Calculated properties

Compound & Space group & Case & Theory & Remark & Result \\
\hline
Mo$_2$Si & I4/mcm & neutral Si vacancy (VSi), supercell of 24 atoms & r2SCAN meta-GGA & - & average nearest-neighbor outward relaxation at the defect site -0.082 Å; maximum displacement of a host atom from its unrelaxed position 0.101 Å \\
Bi$_3$ZnMg$_3$K & R3m & - & HSE06 hybrid DFT & - & density of states N(E) averaged over approximately E$_F$ ± 0.4 eV 0.072 states/eV per atom \\
Ga$_3$As$_2$Sb & R3 & neutral Ga vacancy (VGa) (site 4 of 4), supercell size: 24 atoms, reference: pure elements & AM05 & doubtful: it includes the strain energy of another functional's geometry & energy of formation 2.71 eV \\
TaW3Mo4 & Immm & (010) surface, 11.2 Å film & HISS & - & theoretical bandgap energy 0.00 eV \\
Sr3HfNb2O9 & P4/mmm & - & r2SCAN meta-GGA & - & density of states N(E) averaged over approximately E$_F$ ± 0.4 eV 0.174 states/eV per atom \\
Cd$_5$SSe$_3$Te(11$\bar{2}$0) surface & R3m & thickness t = 4.3 Å & r2SCAN meta-GGA & - & theoretical bandgap energy 2.33 eV \\
SnInAu$_2$ & R3m & - & DFT (PBEsol) & - & bulk modulus B$_0$ 73 GPa \\
delafossite CoPdO$_2$ & - & - & r2SCAN meta-GGA & - & V/N 10.3 Å^3/atom \\
MoW$_2$Ta(0 1 0) surface & Imm2 & thickness t = 4.5 Å & DFT (PBEsol) & - & surface formation energy 3.24 J m⁻² \\
Na2TaVSe4 & P-6m2 & - & MACE-MPA-0 (machine-learned potential) & - & ΔE$_f$ -0.87 eV/atom \\
NiPtLi12 & P2/m & - & DFT (PBEsol) & - & density of states N(E) averaged over approximately E$_F$ ± 0.4 eV 0.411 states/eV per atom; ΔH$_{mix}$ relative to NiLi$_6$ (R$\bar{3}$m) and PtLi$_6$ (R$\bar{3}$m) 0.185 meV/atom \\
kesterite CZTSe & - & Lu substituting for Sn (LuSn), on 1 of 4 sublattice sites & PET-OMAD-S (machine-learned potential) & - & substitutional energy -2.03 eV \\
Rh$_6$In$_3$B$_2$Sn$_2$ & P$\bar{6}$2m & neutral Sn vacancy (VSn), supercell of 26 atoms & MS-PBEl & - & density of states N(E) averaged over approximately E$_F$ ± 0.4 eV 0.466 states/eV per atom \\
Zn$_3$Hg$_2$CdTe$_6$ & P31m & - & TASK & - & electron effective mass m* 0.11 mₑ \\
PdTa & P4/nmm & In substituting for Pd (InPd), on 1 of 16 sublattice sites & PET-OMAD-S (machine-learned potential) & - & substitutional energy 1.13 eV \\
ZrHf$_5$O$_6$ & P$\bar{6}$ & - & optB86b-vdW & doubtful: it includes the strain energy of another functional's geometry & ΔH$_{mix}$ relative to ZrO (P$\bar{6}$2m) and HfO (P$\bar{6}$2m) -2.249 meV/atom \\
In$_2$AuNiPd & P3m1 & - & r2SCAN meta-GGA & - & lattice parameter a 4.363 Å; unit cell dimension c 5.452 Å; crystallographic density D$_x$ 10.93 g/cm^3; mean nearest-neighbor separation 2.646 Å; mean interatomic distance between gold and its 11 nearest neighbouring atoms 2.865 Å \\
α-rhombohedral boron & - & substitutional Be dopant (BeB) (6-fold site), doped with 8.33% beryllium & vdW-DF-cx & doubtful: the moment doesn't fit the electron count, so bands are partly filled on this k-mesh & total spin moment m$_s$ of the cell 0.521 μB; largest on-site spin moment 0.130 μB \\
Ga$_3$ZnCo$_4$(11$\bar{2}$0) surface & R$\bar{3}$m & thickness t = 4.0 Å & DFT (PBEsol) & - & density of states N(E) averaged over approximately E$_F$ ± 0.2 eV 1.365 states/eV per atom; spin polarisation near the Fermi level -61.36 %; largest on-site spin moment 1.260 μB \\
Hf$_3$Te & I$\bar{4}$ & - & r2SCAN meta-GGA & - & lattice parameter a 11.22 Å; unit cell dimension c 5.595 Å; crystallographic density D$_x$ 12.51 g/cm^3; mean nearest-neighbor separation 2.870 Å; minimum interatomic distance 2.866 Å \\
Ti2Co & I4/mmm & (101) surface, 11.3 Å film & BLYP & - & net magnetization 0.01 Bohr magnetons per atom \\
Pt2CoCu4 & C2/m & - & DFT (PBEsol) & - & V/N 12.6 Å^3/atom \\
GaAlNAs & P2221 & neutral As vacancy, 32-atom cell & HSEsol & - & density of states N(E) averaged over approximately E$_F$ ± 0.4 eV 0.119 states/eV per atom \\
NbTa$_2$HfN$_4$(11$\bar{2}$0) surface & P3m1 & thickness t = 6.0 Å & mBEEF & - & workfunction 4.03 eV \\